At the PBE level, H2Zn4AsPO10 (space group P1) shows a conduction-band effective mass of 0.39 m_e. At the LDA level, a neutral boron monovacancy (V(B)) in B2Te5 (space group I4/m) (28-atom supercell) shows a calculated largest energy gap near the Fermi level of 0.519 eV and a calculated occupied-unoccupied gap of 0.000 eV.